DFT results

TaNb3As2P2 (Pmm2); GGA-PBEsol; density of states within about 0.4 eV of the Fermi energy 0.237 states/eV per atom
NbMoS4 (No. 164), As replacing S (site 2 of 4), 4.17% As; LDA; density of states within about 0.4 eV of the Fermi energy 0.395 states/eV per atom
In2Cu (No. 225), neutral Cu-on-In antisite defect, 24-atom cell; PW91; density of states within about 0.4 eV of the Fermi energy 0.370 states/eV per atom
NbSi6C7 (R3m), P substituting for Si (site 5 of 6), 16.7% P; GGA-PBE; density of states within about 0.4 eV of the Fermi energy 0.210 states/eV per atom